Computed values

Within DFT (r2SCAN), YTa2N4 [Pnma, #62] is found to have a net spin moment of 0.0 μB per atom.

ThSbTe [P4/nmm, #129] was studied in optB86b-vdW, where its net spin moment equals 0.0 μB per atom.

Within r2SCAN+D4, Hg3I2 [Fdd2] is found to have a net spin moment of 0.0 μB per atom.

Within DFT (r2SCAN), Bi2MgTe4 [R-3m] is found to have a net spin moment of 0.0 μB per atom.

Within DFT (r2SCAN), Sr2ZnO3 [C2/c, #15] is found to have a net spin moment of 0.0 μB per atom.

Within DFT (r2SCAN), Ga2Ti2O7 [P21/c, #14] is found to have a net spin moment of 0.0 μB per atom.

HfSnO4 [P2/c, #13] was studied in r2SCANh, where its net spin moment equals 0.0 μB per atom.

Within r2SCANh, Ca3MoO6 [R-3] is found to have a net spin moment of 0.0 μB per atom.

Zn3Ta2O8 [C2/c, #15] was studied in DFT (r2SCAN), where its net spin moment equals 0.0 μB per atom.

Within r2SCAN+U, FeV2O6 [C2/m, #12] (remark: the magnetic order is undecided) is found to have a net spin moment of 0.0 μB per atom.

SrPtZn4 [P-6m2, #187] was studied in DFT (r2SCAN), where its net spin moment equals 0.0 μB per atom.

L12 PdCu3 [Pm-3m] was studied in DFT (r2SCAN), where its net spin moment equals 0.0 μB per atom.

Within DFT (r2SCAN), Sc2OsSn [Fm-3m] is found to have a net spin moment of 0.0 μB per atom.

ordered InAs0.25P0.75 [Amm2, #38] was studied in DFT (r2SCAN), where its net spin moment equals 0.0 μB per atom.

ordered PbSe0.5S0.5 [R-3m, #166] was studied in r2SCANh, where its net spin moment equals 0.0 μB per atom.

Within r2SCAN+rVV10, Ba5Sb4 [Cmce] is found to have a net spin moment of 0.0 μB per atom.